* gaseous SiH2(SMe), name: dihydrido(methanethiolato)silicon: B2GP-PLYP-D3(BJ)//ωB97X-D3(BJ) (remark: not checked against measurements) VIE 7.76 eV, adiabatic ionization energy 6.90 eV, electron affinity at the fixed neutral geometry 0.83 eV, EA_adiab 1.56 eV, vertical photodetachment energy of the anion 2.28 eV
* gaseous Ti(SMe)4, name: tetrakis(methanethiolato)titanium: ωB97M-V//ωB97X-D3(BJ) (remark: not checked against measurements) VIE 8.72 eV, AIE (cation rearranges) 8.07 eV, electron affinity at the fixed neutral geometry 1.67 eV, EA_adiab 2.27 eV, vertical photodetachment energy of the anion 2.62 eV
* gaseous IrMe(CO), name: carbonyl(methyl)iridium: CCSD(T)//ωB97X-D3(BJ) (remark: not checked against measurements) VIE 8.15 eV, adiabatic ionization energy 8.09 eV, electron affinity at the fixed neutral geometry 0.82 eV, vertical photodetachment energy of the anion 2.85 eV
* gaseous ZnH(hmds), name: (bis(trimethylsilyl)amido)hydridozinc: ωB97M-V//ωB97X-D3(BJ) (remark: not checked against measurements) VIE 8.53 eV, adiabatic ionization energy 8.06 eV
* gaseous In(iPr-fmd)2, name: bis(N,N'-diisopropylformamidinato)indium: PBE0-D3(BJ)//ωB97X-D3(BJ) (remark: not checked against measurements) VIE 6.22 eV, adiabatic ionization energy 4.90 eV, electron affinity at the fixed neutral geometry 0.80 eV, adiabatic electron affinity (rearranged anion) 1.84 eV, anion VDE (rearranged anion structure) 2.84 eV
* gaseous GeH2Br, name: bromogermyl radical: PBE0-D3(BJ)//ωB97X-D3(BJ) (remark: not checked against measurements) VIE 8.79 eV, adiabatic ionization energy 7.90 eV, electron affinity at the fixed neutral geometry 1.54 eV, EA_adiab 2.33 eV, vertical photodetachment energy of the anion 2.90 eV
* gaseous ZrCl3(OMe), name: trichloro(methoxo)zirconium: PBE0-D3(BJ)//ωB97X-D3(BJ) (remark: not checked against measurements) VIE 10.86 eV, adiabatic ionization energy 10.37 eV, electron affinity at the fixed neutral geometry 0.24 eV, EA_adiab 0.98 eV, vertical photodetachment energy of the anion 1.87 eV
* gaseous AsI2, name: arsenic diiodide: B2GP-PLYP-D3(BJ)//ωB97X-D3(BJ) (remark: not checked against measurements) VIE 7.95 eV, adiabatic ionization energy 7.97 eV
* gaseous ZrCl3(NMe2), name: trichloro(dimethylamido)zirconium: ωB97M-V//ωB97X-D3(BJ) (remark: not checked against measurements) VIE 9.23 eV, electron affinity at the fixed neutral geometry 0.47 eV, EA_adiab 1.09 eV, vertical photodetachment energy of the anion 1.69 eV
* gaseous SiOCl2, name: dichlorooxosilicon: PBE0-D3(BJ)//ωB97X-D3(BJ) VIE 11.07 eV, adiabatic ionization energy 10.52 eV
* gaseous Zr(OtBu)3, name: tris(tert-butoxo)zirconium: r²SCAN-D4//ωB97X-D3(BJ) (remark: not checked against measurements) VIE 5.80 eV, adiabatic ionization energy 5.51 eV, electron affinity at the fixed neutral geometry 0.15 eV, EA_adiab 0.23 eV, vertical photodetachment energy of the anion 0.25 eV
* gaseous Sr(C5Me5)2, name: bis(pentamethylcyclopentadienyl)strontium: ωB97M-V//ωB97X-D3(BJ) (remark: not checked against measurements) VIE 6.82 eV, adiabatic ionization energy 6.39 eV, electron affinity at the fixed neutral geometry 0.02 eV
* gaseous Ni(NH3), name: amminenickel: r²SCAN-D4//ωB97X-D3(BJ) (remark: not checked against measurements; a ground state's spin is unsure; not a one-electron transition, so may not be a spectrum's first strong band) VIE 6.09 eV, electron affinity at the fixed neutral geometry 0.39 eV
* gaseous IrCp(C2Me2), name: (2-butyne)(cyclopentadienyl)iridium: PBE0-D3(BJ)//ωB97X-D3(BJ) (remark: not checked against measurements) VIE 7.49 eV, adiabatic ionization energy 7.09 eV, EA_adiab -0.06 eV, vertical photodetachment energy of the anion 0.21 eV
* gaseous Pt(OAc), name: (acetato)platinum: CCSD(T)//ωB97X-D3(BJ) (remark: not checked against measurements) VIE 8.45 eV, adiabatic ionization energy 7.98 eV, electron affinity at the fixed neutral geometry 1.60 eV, adiabatic electron affinity (rearranged anion) 2.28 eV, anion VDE (rearranged anion structure) 2.90 eV
* gaseous Sb2, name: diantimony: PBE0-D3(BJ)//ωB97X-D3(BJ) (remark: not checked against measurements) VIE 8.48 eV, adiabatic ionization energy 8.29 eV, electron affinity at the fixed neutral geometry 1.24 eV, EA_adiab 1.42 eV, vertical photodetachment energy of the anion 1.39 eV